Computed values

With optB86b-vdW, we obtain for In5O5(OH)Cl4 (space group P21/m) a formation energy of -1.51 eV atom⁻¹. Calculations on Ge2Si (space group P42/ncm) with r²SCAN+rVV10 yield a formation energy of 0.06 eV atom⁻¹. With HSEsol, we obtain for spinel zinc thioaluminate a formation energy of -1.21 eV atom⁻¹. With DFT-r2SCAN, we obtain for GeSiS3 (space group P1) a formation energy of -0.54 eV atom⁻¹. With r²SCANh, we obtain for Rb2BeH4 (space group Pnma) a formation energy of -0.37 eV atom⁻¹. With DFT-r2SCAN, we obtain for tetragonal inverse spinel zinc germanate a formation energy of -1.75 eV atom⁻¹. With DFT-r2SCAN, we obtain for Co2GeAs3 (space group Pm) a formation energy of -0.20 eV atom⁻¹. Calculations on Ca2Os2O7 (space group Fd-3m) with r²SCAN+U yield a formation energy of -1.98 eV atom⁻¹. With DFT-r2SCAN, we obtain for Ir6ZnAl5 (space group Immm) a formation energy of -0.95 eV atom⁻¹. Calculations on Zr16C8Te7I (space group P-6m2) with DFT-r2SCAN yield a formation energy of -1.02 eV atom⁻¹. With DFT-r2SCAN, we obtain for NiZr7Te14 (space group P-3) a formation energy of -0.98 eV atom⁻¹. Calculations on Ta15C13 (space group Immm) with DFT-PBEsol yield a formation energy of -0.66 eV atom⁻¹. With r²SCAN+rVV10, we obtain for CsLi2Bi (space group R-3m) a formation energy of -0.61 eV atom⁻¹. With DFT-r2SCAN, we obtain for LiAgSiS3 (space group C2221) a formation energy of -0.83 eV atom⁻¹. Calculations on PbAu8O3(SeO3)7 (space group P1) with optB86b-vdW yield a formation energy of -0.47 eV atom⁻¹. Calculations on cerium gallate (CeGaO3) (space group R-3c) with DFT-HSE06 yield a formation energy of -2.80 eV atom⁻¹.